compound & method & electron barrier from the first layer into the second layer [eV] & hole barrier from the first layer into the second layer [eV] & computed energy gap of the first layer [eV] & computed energy gap of the second layer [eV] \\
\hline
interface of InSb with In$_{x}$Al$_{1-x}$Sb (x = 0.8125) (substrate: InSb(001)) & HSE06 + spin-orbit coupling & 0.189 & 0.042 & 0.077 & 0.309 \\